1. (0 1 0) BC₁₈O₂F₁₅ surface (P1̄): r2SCAN+rVV10 specific surface energy 0.11 J/m²
2. Ag8PbMg16CdGa6S32 (P1), (10-1) surface: r²SCAN (remark: may be polar) specific surface energy 0.60 J/m²
3. (1 0 0) Nb₄SiS₄ surface (I4/mcm): r²SCAN specific surface energy 0.01 J/m²
4. (2 1 0) MgZr₄Pt₄Au₂Pb₄Sn surface (I4̄): r2SCAN+rVV10 specific surface energy 1.42 J/m²
5. (112̄0) Ni₂PtGa₃ surface (P6/mmm), ISPIN = 1: r²SCAN specific surface energy 1.60 J/m²
6. (2 0 1) Pd₅Cu₂Ge surface (Pbam): r²SCAN specific surface energy 1.44 J/m²
7. (1 1 1) W₃Ir₂ZnC surface (Fd3̄m): GGA-PBEsol specific surface energy 2.35 J/m²
8. YTcSi2 (Cmcm), (131) surface: r²SCAN specific surface energy 1.50 J/m²
9. (1 1 6) ZrSiSb surface (I4/mmm): r²SCAN specific surface energy 1.09 J/m²
10. (2 0 1̄) LaNiGa surface (P2₁/c), ISPIN = 1: r²SCAN specific surface energy 1.09 J/m²
11. (1 0 1) Na₂₃Sb₇S₃₂ surface (C2): r²SCAN specific surface energy 0.27 J/m²
12. (011̄5) CdSn₂As₂ surface (R3̄m): r2SCAN+rVV10 specific surface energy 0.57 J/m²
13. (1 1 1) SrMg₂AlN₃ surface (Pnnm): r²SCAN (remark: may be polar) specific surface energy 1.31 J/m²
14. (1 0 1) VCu surface (P4/nmm): r²SCAN specific surface energy 2.25 J/m²
15. (1 0 1) BaLaPd₄GeSi₃ surface (P4/mmm): r²SCAN specific surface energy 1.02 J/m²
16. (2 2 1) MgTiPt₂ surface (Fm3̄m): GGA-PBEsol specific surface energy 1.54 J/m²
17. (1 1 0) Sn₈Ge₂₃TcTe₃₂ surface (Cm): r2SCAN+rVV10 specific surface energy 0.36 J/m²
18. (011̄3) ScCuSb surface (P3m1): r²SCAN specific surface energy 0.93 J/m²
19. (202̄1) TaN surface (P6₃/mmc): r²SCAN specific surface energy 2.52 J/m²
20. (3 1 1) Y₂Pd surface (Fd3̄m): r²SCAN specific surface energy 1.13 J/m²
21. Ga₃O₃(PO₄) (R3m), (101̄1) surface plane: r²SCAN (remark: may be polar) specific surface energy 1.63 J/m²
22. (2 0 3) Sr₄As₂O surface (P4/nmm): r²SCAN specific surface energy 0.61 J/m²
23. (1 1 6) chalcopyrite BeSiAs₂ surface (I4̄2d): r²SCAN specific surface energy 1.14 J/m²
24. (2 1 0) NbO₂Br surface (P4/n): r²SCAN specific surface energy 0.27 J/m²
25. Mg2In12Sn10PTe23 (Imm2), (011) surface: r2SCAN+rVV10 specific surface energy 0.41 J/m²
26. (0 0 1) NaSrBO₃ surface (P2₁/c): r²SCAN specific surface energy 0.69 J/m²
27. (31̄2̄1) Pt₇GaO₁₅F surface (R3): r²SCAN specific surface energy 1.65 J/m²
28. (101̄0) MnAuS₂ surface (P6̄m2): r²SCAN specific surface energy 0.33 J/m²
29. Ga6Te5Se (Cmc21), (203) surface: r2SCAN+rVV10 specific surface energy 0.58 J/m²
30. (1 0 0) Pt₅Ga₃ surface (Cmmm): r²SCAN specific surface energy 1.37 J/m²
31. (1 0 3) CuAlBPN₄ surface (I4̄): r²SCAN specific surface energy 1.86 J/m²
32. (101̄0) Be₄TeO₇ surface (P6₃mc): r²SCAN (remark: may be polar) specific surface energy 2.00 J/m²